Calculated properties

Task: estimate the BEEF-vdW result for Ru3PtCu2Al2 [Fmmm, no. 69].
Answer: ΔEf -0.26 eV per atom